## p(2×2) asymmetric-dimer reconstruction of clean Si(100), Cl atom (bonded to Hf; one of 2 alike) of intact adsorbed HfCl4, adsorbate coverage of 0.85 per nm²
HSE06 ΔSCF on r2SCAN+rVV10 geometries results
remark: not checked against measurements; at best metastable, as a reacted form is lower; less sure, as electrons probably drifted into a level that the hole pulls down
core-level Cl 2p3/2 binding-energy shift (relative to Cl bonded to Hf in gaseous HfCl4): -2.37 eV

## clean (0001) surface of ruthenium, Cl atom (bonded to Mo) of intact adsorbed MoCl5, adsorbate coverage of 0.99 per nm²
r2SCAN ΔSCF on r2SCAN+rVV10 geometries results
remark: not checked against measurements; a charge-transfer final state, so the main line may lie higher
core-level Cl 2p3/2 binding-energy shift (relative to Cl bonded to H in gaseous HCl, after adding the adsorbate-free surface's work function): -5.15 eV
final-state (screening) part of the Cl 2p3/2 shift (relative to Cl bonded to H in gaseous HCl, after adding the adsorbate-free surface's work function): -3.99 eV